Calculated properties

Cd4MnSe5 (I-4) was studied in r²SCAN+rVV10, where its energy above the hull (EAH) equals 9 meV atom⁻¹, its cohesive energy (E_coh) equals 2.99 eV atom⁻¹ and its crystallographic density D_x equals 5.40 g/cc.